Calculated properties

| Formula | Space group | System | Method | Remark | Result |
|---|---|---|---|---|---|
| GeCu2O4 | C2/c, No. 15 | vanadium atom occupying a germanium lattice site, 1/4 substitution | DFT (r2SCAN) | doubtful | net spin moment of the cell 0.000 μB; largest spin moment on one atom 0.628 μB |
| KScTi2O6 | C2/c, No. 15 | calcium atom occupying a scandium lattice site, 1/4 substitution | DFT (r2SCAN) | - | net spin moment of the cell 1 μB; largest spin moment on one atom 0.436 μB |
| Ba2WO5 | Pnma | Sn substituting for W, 1 in 4 | DFT (r2SCAN) | - | net spin moment of the cell 2 μB; largest spin moment on one atom 0.417 μB |
| SrAgCrSe3 | P21/m, No. 11 | lead atom occupying a silver lattice site, 1/4 substitution | r2SCAN+rVV10 | - | net spin moment of the cell 13 μB; largest spin moment on one atom 3.543 μB |
| La2ScAlO6 | P21/c, No. 14 | lead atom occupying an aluminum lattice site, 1/4 substitution | TASK | - | net spin moment of the cell 1 μB; largest spin moment on one atom 0.313 μB |
| LiCaN | P42/mmc, No. 131 | neutral interstitial hydrogen, 24-site supercell | r2SCAN-L | doubtful | net spin moment of the cell 0.111 μB; largest spin moment on one atom 0.003 μB |
| Cd4HgSe2Te3 | Cm | As substituting for Te (site 2 of 3), 1 in 9 | DFT (r2SCAN) | doubtful: the moment doesn't fit the electron count, so bands are partly filled on this k-mesh | net spin moment of the cell 0.555 μB; largest spin moment on one atom 0.090 μB |
| Ba2CN2BrI | Cm, No. 8 | sulfur atom occupying a nitrogen lattice site (site 1 of 2), 1/8 substitution | DFT (r2SCAN) | - | net spin moment of the cell 0.999 μB; largest spin moment on one atom 0.198 μB |
| HfNb2TiO8 | C2, No. 5 | neutral oxygen vacancy (next to 2 Nb and 1 Ti), 36-site supercell | HSE03 | doubtful | net spin moment of the cell 1.98 μB |
| ZrSn2Se6 | P-3m1, No. 164 | antimony atom occupying a selenium lattice site (site 3 of 3), 1/24 substitution | r2SCAN+rVV10 | doubtful: the moment doesn't fit the electron count, so bands are partly filled on this k-mesh | net spin moment of the cell 0.778 μB; largest spin moment on one atom 0.140 μB |
| palladium(IV) fluoride | I41md, No. 109 | silver atom occupying a palladium lattice site, 1/8 substitution | DFT (PBEsol) | - | net spin moment of the cell 1 μB; largest spin moment on one atom 0.175 μB |
| IrNi7 | Fm-3m, No. 225 | indium atom occupying an iridium lattice site, 1/4 substitution | hybrid DFT (HSE06) | doubtful | net spin moment of the cell 27.92 μB |
| MgCd3Te4 | Pmm2 | Ga substituting for Cd (site 1 of 2), 1 in 12 | SOGGA11 | doubtful: the moment doesn't fit the electron count, so bands are partly filled on this k-mesh | net spin moment of the cell 0.500 μB; largest spin moment on one atom 0.108 μB |
| NaMnO4 | P21/c | neutral Na vacancy, 24-atom cell | DFT-LDA | - | net spin moment of the cell 1 μB; largest spin moment on one atom 0.338 μB |
| Mg3S2Se | Immm, No. 71 | arsenic atom occupying a sulfur lattice site, 1/18 substitution | RS-DDH | - | net spin moment of the cell 1 μB; largest spin moment on one atom 0.404 μB |
| MoVTe4 | P-3m1, No. 164 | aluminum atom occupying a vanadium lattice site, 1/6 substitution | rVV10 | doubtful: the moment doesn't fit the electron count, so bands are partly filled on this k-mesh | net spin moment of the cell 5.132 μB; largest spin moment on one atom 1.139 μB |
| cubic dimagnesium germanide | - | phosphorus atom occupying a magnesium lattice site, 1/16 substitution | DFT-LDA | doubtful | net spin moment of the cell 0.004 μB; largest spin moment on one atom 0.000 μB |
| In3GaAl2As6 | Cm, No. 8 | neutral aluminum vacancy (site 1 of 2), 36-site supercell | OFR2 | doubtful: the moment doesn't fit the electron count, so bands are partly filled on this k-mesh | net spin moment of the cell 1.333 μB; largest spin moment on one atom 0.215 μB |
| lithium tetrathiophosphate | Pmn21, No. 31 | bromine atom occupying a sulfur lattice site (site 2 of 3), 1/16 substitution | rMS-RPBEl | - | net spin moment of the cell 1 μB; largest spin moment on one atom 0.277 μB |
| alpha-plumbous oxide | P4/nmm, No. 129 | manganese atom occupying a lead lattice site, 1/16 substitution | optB86b-vdW | - | net spin moment of the cell 3.029 μB; largest spin moment on one atom 2.983 μB |
| ceria (ceric oxide) | - | silicon atom occupying an oxygen lattice site, 1/32 substitution | DFT (PBEsol) | - | net spin moment of the cell 4 μB; largest spin moment on one atom 0.282 μB |
| CaMn2I6 | P-31m, No. 162 | tellurium atom occupying an iodine lattice site, 1/18 substitution | r2SCAN+rVV10 | - | net spin moment of the cell 29 μB; largest spin moment on one atom 4.640 μB |
| La2NiZnO6 | C2/m, No. 12 | neutral lanthanum vacancy, 40-site supercell | DFT-LDA | doubtful | net spin moment of the cell 2.907 μB |
| W6IrCo | Pm-3, No. 200 | gold atom occupying an iridium lattice site, 1/4 substitution | DFT (PBEsol) | doubtful | net spin moment of the cell 2.849 μB |